Calculated properties

Crystal; System; Theory; Remark; Result
5-layer stack of WSe2 in AbA CaC AcA BaB AbA stacking; stacking sequence read from the bottom up, capital letters denote anions; rev-vdW-DF2 with spin-orbit coupling; not checked against measurements; "conduction band minimum at 0.56 of the way along Γ–K relative to the top vacuum level -4.070 eV; fraction of the CBM state localized on layer 1 from the bottom 1 %; fraction of the CBM state localized on layer 2 from the bottom 8 %; fraction of the CBM state localized on layer 3 from the bottom 32 %; fraction of the CBM state localized on layer 4 from the bottom 47 %; fraction of the CBM state localized on layer 5 from the bottom 12 %"
parallel-stacked BN bilayer with the top-layer anions directly above the bottom-layer cations; biaxially strained by -2%, stacking written from the bottom layer up, anion sites capitalized; r2SCAN+rVV10; "not checked against measurements; the conduction edge is a shallow state that may depend on the vacuum's width"; "conduction band edge at Γ with respect to the vacuum level above the slab -0.729 eV; fraction of the CBM state localized on layer 1 from the bottom 45 %; fraction of the CBM state localized on layer 2 from the bottom 55 %"
a 5-layer stack of WS2 in AbA BcB CaC AcA CbC stacking; sites lettered from the bottom, anions in capitals; rev-vdW-DF2 with spin-orbit coupling; not checked against measurements; "conduction band minimum at 0.53 of the way along Γ–K relative to the top vacuum level -4.482 eV; fraction of the CBM state localized on layer 1 from the bottom 34 %; fraction of the CBM state localized on layer 2 from the bottom 40 %; fraction of the CBM state localized on layer 3 from the bottom 21 %; fraction of the CBM state localized on layer 4 from the bottom 4 %; fraction of the CBM state localized on layer 5 from the bottom 0.00 %"
MoS₂ (5 ML, AbA BcB AbA CaC AcA stacking); stacking sequence read from the bottom up, capital letters denote anions; HSE06 on r2SCAN+rVV10 geometries; not checked against measurements; "CBM at K vs. vacuum (top surface) -4.218 eV; fraction of the CBM state localized on layer 1 from the bottom 0.00 %; fraction of the CBM state localized on layer 2 from the bottom 0.00 %; fraction of the CBM state localized on layer 3 from the bottom 0.00 %; fraction of the CBM state localized on layer 4 from the bottom 100 %; fraction of the CBM state localized on layer 5 from the bottom 0.00 %"